First-principles data

* orthorhombic In7 P8 Y1 in Fmmm, near pair: DFT (r2SCAN) electronic density of states near the Fermi level (within about 0.4 eV) 0.399 states/eV per atom
* orthorhombic Al1 Nb2 Ru6 Ti3 in Pmm2, neutral aluminum antisite on the niobium site (Al_Nb) (site 2 of 2), 24-atom cell, chemical potentials of the pure elements: DFT (LDA) (remark: doubtful: it includes the strain energy of another functional's geometry) E_form -1.3 eV
* tetragonal In3 Os1 in P42/mnm: DFT-PBEsol median ħω of optical transitions 2.759 eV
* monoclinic As2 Au2 Cs1 K2 Na1 in Pm: MGGAC theoretical band gap 1.1 eV